Calculated properties

## nitrogen vacancy (V_N) in the vicinity of the Al2O3/Al0.25Ga0.75N(0001) interface, 6.1 Å into the Al0.25Ga0.75N from interface 2, the N face, (000-1), of Al0.25Ga0.75N against Al2O3, at a site bonded to 4 Ga, Fermi level at the VBM of Al0.25Ga0.75N, against N2 molecules
HSE06 results
remark: one site in one model; not checked against measurements
formation energy (q = +2): -0.24 eV
formation energy (q = +1): 0.74 eV
formation energy (q = 0): 4.14 eV
formation energy (q = -1): 7.49 eV

## Al3Ni2 [P-3m1, No. 164], vacancy-mediated migration of silicon, substitutional on the Ni site, paired with V_Ni
PBEsol on r2SCAN geometries results
remark: not checked against measurements; the whole cell distorts, so it may depend on the cell's size; an upper bound; activation energies built on it missed their lab check
migration barrier in all three dimensions: 2.76 eV
highest saddle-point energy for solute jumps, relative to the most stable solute–vacancy pair: 1.47 eV

## reaction [Mn(C2H8N2)(H2O)4]²⁺ ⇌ [Mn(C2H8N2)(OH)(H2O)2]⁺ + H2O + H⁺ in aqueous solution, ligand, in any protonation state: ethylenediamine
PBE0-D3(BJ)/SMD//B3LYP-D4 with no outer waters and a literature proton hydration energy results
remark: the same calculation in ωB97M-V/SMD missed its lab check; the method's mean absolute error on like measurements is 4.1 log units
acid dissociation exponent at 25 °C: 12.2

## single Ru adatom at a close-packed step of Ag(100)
PBEsol results
remark: the same calculation in r2SCAN+rVV10 missed its lab check on metal adatoms; the adatom is metastable, as it's lower once it enters or rearranges the surface
adsorption energy at the step foot, relative to the free atom (negative = bound): -4.092 eV

## boron nitride [F-43m, No. 216], magnesium dopant on a boron site, total spin moment of 2 μB in the +1 charge state and 1 μB in the 0 charge state
HISS results
remark: the carrier changes its orbital on the way; from an extrapolated curve; such barriers missed their lab check, and real ones can be far lower
classical thermal barrier for hole capture from the 1D configuration-coordinate model, starting charge state 0: 0.07 eV
Marcus-theory energy barrier to hole capture, initial charge 0: 0.07 eV

## amorphous Ga-Zn oxide (Ga:Zn = 5:1), O atom (bonded to 3 Ga; 2.67 Å from the defect) at interstitial H (charge -1; as H on metal; nearest metals Ga at 1.6 Å, Ga at 2.7 Å, Ga at 3.2 Å, Ga at 3.2 Å and Zn at 3.4 Å)
LAK on r2SCAN geometries results
remark: such values missed their lab check; a learned potential made the glass; usually not the lowest form at this charge; includes a lasting rearrangement of the glass
¹⁷O quadrupolar coupling constant C_Q: 4.78 MHz

## Pca2_1 HfO2 (100) slab in vacuum (4 cation layers), c as the polar axis, uptake of 2 H2O per surface in a 25 Å² cell
r2SCAN+rVV10 results
remark: not checked against measurements
mean cation–O bond length for 2-coordinate O at the surface: 2.01 Å
mean Bader charge of 2-coordinate oxygen at the surface: -1.26 e

## amorphous indium gallium zinc oxide with an atomic ratio of In:Ga:Zn = 2:1:3, O atom (bonded to 2 In and 1 Zn; to 2 In and 2 Zn without the defect; 1.66 Å from the defect) at an O vacancy (charge +2; the missing O was bonded to 3 In and 1 Zn; nearest metals In at 2.2 Å, Zn at 2.4 Å, In at 2.4 Å, In at 2.5 Å and Zn at 2.8 Å)
HSE06 on r2SCAN geometries results
remark: such values missed their lab check; a learned potential made the glass
¹⁷O quadrupolar coupling constant C_Q: 5.51 MHz

## MgO [Fm-3m], Na on Mg's site next to a vacancy of Mg, charge 0, spin 3/2, about Cs symmetry, nucleus: Na with 6 O at 2.21 to 2.25 Å, part of the defect, 2.25 Å from the atom with the most spin
HSE06 results
²³Na nuclear quadrupole coupling constant: -2.20 MHz
asymmetry parameter η: 0.46
local spin population from Voronoi analysis: -0.001 electrons
site-projected net spin of s character (PAW sphere): -0.001 electrons
spin-up minus spin-down p occupation in the atom's PAW sphere: -0.001 electrons

## α-cristobalite SiO2(101) slab bearing 4.9 single silanols (≡Si-OH) per square nanometer of surface, band of the bend of OH bonded to Hf and Si (one mode per cell) at the reacting site before the step O-HfCl3* + Me2NNH2 → O-HfCl2(NHNMe2)* + HCl (earlier: HfCl4 binds at O-H and loses Cl as HCl), supercell cross-section 1.6 nm²
rev-vdW-DF2 results
remark: not checked against measurements
absolute IR intensity A per cell (E-field perpendicular to the surface): 120 km/mol

## c-elemental silicon, gold-selenium pair (Au_Si–Se_Si), charge 0, spin 1/2, about Cs symmetry, nucleus: Si with 4 Si at 2.36 to 2.37 Å, 5.9 Å from the atom with the most spin, mean of 2 alike
HSE06 results
remark: sensitive to the k-mesh; the isotropic part lacks core polarization
A_iso(²⁹Si): -31.5 MHz
²⁹Si anisotropic HFCC A_aniso (A∥ = A_iso + 2A_aniso): -4.42 MHz

## gaseous MoCpMe2, name: (cyclopentadienyl)dimethylmolybdenum
binary-encounter-Bethe (BEB) theory on G0W0 levels//ωB97X-D3(BJ) results
remark: not checked against measurements; a ground state's spin is unsure
electron-impact TICS at 50 eV: 24.8 Å²
electron-impact TICS at 70 eV: 25.7 Å²
electron-impact TICS at 100 eV: 24.6 Å²
electron-impact TICS at 200 eV: 19.2 Å²
electron-impact TICS at 500 eV: 11.1 Å²
electron-impact TICS at 1000 eV: 6.69 Å²

## N vacancy near the interface of SiO2 on Si3N4 (model 2), 4.9 Å deep in the a-Si3N4 layer measured from interface 2, bonded to 3 Si
TASK results
remark: one site in one model; the carrier is trapped on other atoms nearby; its rebonding leaves an atom further out short of a bond; not converged with the cell's size; the same calculation in HSE06 missed its lab check
effective Hubbard correlation energy U of the defect at charge +1: 1.80 eV

## gaseous P(OH)2, name: dihydroxophosphorus
G0W0@ωB97X-D3(BJ)//ωB97X-D3(BJ) results
remark: not checked against measurements
IE of occupied level 7, numbered from the top with degenerate levels merged: 14.6 eV
IE of occupied level 8, numbered from the top with degenerate levels merged: 14.9 eV
IE of occupied level 9, numbered from the top with degenerate levels merged: 15.6 eV
IE of occupied level 10, numbered from the top with degenerate levels merged: 16.0 eV
IE of occupied level 11, numbered from the top with degenerate levels merged: 18.6 eV
IE of occupied level 12, numbered from the top with degenerate levels merged: 20.6 eV

## intergranular diffusion of Hf along the Σ5 (210)[001] symmetrical tilt boundary in fcc Cu
r²SCAN results
remark: this method missed its lab check
migration energy of the substitutional hafnium–copper vacancy complex along [001]: 1.67 eV
migration energy of the substitutional hafnium–copper vacancy complex along [1-20]: 2.04 eV
Hf interstitial/interstitialcy migration energy, [001] direction: 1.61 eV
Hf interstitial/interstitialcy migration energy, [1-20] direction: 1.61 eV

## Ta(CH3)3Cl2 + PH3 → Ta(CH3)3(PH2)Cl + HCl (gas-phase protonolysis)
ωB97M-V//ωB97X-D3(BJ) results
remark: this method missed its lab check on activation energies; the saddle lies below the separated products
H(TS) − H(separated reactants) at 298 K on the singlet (S = 0) surface: 139.8 kJ/mol